Within r2SCAN, Ba2AgGe (P21/m) is found to have an imaginary dielectric function ε_2 (interband only) at 3 eV of 7.8 and an imaginary dielectric function ε_2 (interband only) at 5 eV of 4.7.